Calculated properties

| Crystal | Space group | Case | Method | Remark | Result | expt. |
|---|---|---|---|---|---|---|
| cubic PbZrO₃ | Pm3̄m | - | hybrid DFT (HSE06) | - | theoretical smallest valence-to-conduction band gap at the same k-point 3.478 eV | - |
| ordered In₀.₅Ga₀.₅N | Cm | under biaxial strain of -0.75% in the (010) plane | DFT (PBEsol) | - | a 12.28 Å; unit-cell parameter b 3.367 Å; c lattice constant 7.948 Å; density ρ 6.678 g/cc; nearest-neighbor distance averaged over all atoms 1.990 Å; min. N–1NN distance 1.928 Å | - |
| ordered NaBiS₁.₅Se₀.₅ | Imm2 | uniaxial strain ε = -0.8% along [001] | DFT (PBE) | - | cell volume per atom 24.6 Å^3/atom | - |
| Fe₃AlH | Pm3̄m | uniaxial strain ε = -2.4% along [110] | DFT (PBEsol) | - | cell volume per atom 9.5 Å^3/atom | - |
| In4BrClI2 | Cm | at 1.5 GPa | WC | - | theoretical smallest valence-to-conduction band gap at the same k-point 0.703 eV | - |
| Hf₃NbO₈ | Pm3̄m | under biaxial strain of +1.5% in the (001) plane | DFT (r2SCAN) | - | strain energy 8.861 meV/atom; mean in-plane stress (negative in compression) 9.281 GPa | - |
| Ti₂NbN₃ | Cmcm | - | MACE-MPA-0 (machine-learned potential) | - | transverse acoustic velocity vT in polycrystalline form 4.521 km s⁻¹; Debye temperature from elastic constants 696.9 K | - |
| Nb₃VO₈ | Cmmm | - | DFT (PBEsol) | not the ground state | DOS near EF (about ±0.4 eV) 0.474 states/eV per atom; spin polarisation of the electronic states near the Fermi level 27.80 %; largest local magnetic moment (spin contribution) 1.436 μ_B | - |
| zincblende ZnTe | - | uniaxial strain ε = -3% along [110] | DFT (PBE) | - | strain energy 5.273 meV/atom; uniaxial stress σ (positive in tension) -1.936 GPa | - |
| ordered Ga₀.₅Al₁.₅S₃ | R3 | - | DFT (PBE) | - | C13 50.10 GPa; C33 169.1 GPa; C44 38.17 GPa; Poisson's ratio νH in the Hill approximation 0.288; longitudinal sound velocity vl (polycrystalline) 6.945 km s⁻¹; transverse acoustic velocity vT in polycrystalline form 3.791 km s⁻¹ | - |
| ordered Hf₀.₂₅Zr₀.₇₅O₂ | Amm2 | uniaxial strain ε = +1% along [100] | HSE06@PBE | - | theoretical smallest valence-to-conduction band gap at the same k-point 6.224 eV | - |
| B31 NiSi | - | uniaxial strain ε = -1.2% along [001] | DFT (PBE) | - | largest Ni–ligand distance in the first coordination shell 2.684 Å; mean ε_trans 0.407 % | - |
| ordered W₀.₅Mo₀.₅ | Imma | uniaxial strain ε = +2.4% along [010] | DFT (r2SCAN) | - | theoretical band gap Eg 0.00 eV | - |
| rutile SnO₂ | P4₂/mnm | under biaxial strain of +1.2% in the (110) plane | DFT (PBE) | - | a 4.851 Å; c lattice constant 3.281 Å; density ρ 6.483 g/cc; nearest-neighbor distance averaged over all atoms 2.101 Å; min. O–1NN distance 2.091 Å; largest O–ligand distance in the first coordination shell 2.123 Å | unstrained SnO2 (rutile, P42/mnm): density 6.85 g/cm³; unstrained SnO2 (tetragonal, P42/mnm): a = 4.737, c = 3.186 Å |
| Co2GaSn | P4/mmm | at 3 GPa | DFT (PBE) | - | a 3.014 Å; c lattice constant 5.999 Å; density ρ 9.336 g/cc; nearest-neighbor distance averaged over all atoms 2.576 Å; min. Sn–1NN distance 2.669 Å; largest Sn–ligand distance in the first coordination shell 3.014 Å | - |
| NbW6 | Fmmm | -3% uniaxial strain along [100] | DFT (PBEsol) | - | largest W–ligand distance in the first coordination shell 3.243 Å; mean ε_trans 0.842 % | - |